Simulation summary

| formula | system | theory | remark | d$_{min}$(H_molecule–O_surface) [angstrom] | net molecular charge in the adsorbed state (Bader partitioning) [e] |
|---|---|---|---|---|---|
| methyl-terminated amorphous SiO$_{2}$ with residual OH (2.8 Si-CH$_{3}$ and 1.4 OH per nm²), a model of SiOCH | H2 adsorbed on a full inhibitor layer of hexafluoroacetylacetone (enol) (bound by Hhfac + OH* → C5HO2F6* + H2O; 0.7 per nm²), 1.45 nm² cell | r2SCAN+rVV10 | one patch of a glass that a learned potential made; the slab may have a lower form | 2.62 | 0.00 |